Simulation summary

Q: What does r²SCAN give for Ga4N3As (space group No. 8)?
A: The electronic density of states near the Fermi level (within about 0.4 eV) is 0.053 states/eV per atom.

Q: What does PET-MAD-S 1.6 (machine-learned potential) give for NaTl2GaF6 (space group P-3m1)?
A: The volume per atom is 17.7 Å³/atom.

Task: estimate the PBEsol result for Mg2Si2PSb3 (space group C2).
Answer: volume per atom 27.2 Å³/atom

Q: What does HSE06 give for LiAsN2 (space group I-42d)?
A: The bulk modulus B is 116 GPa.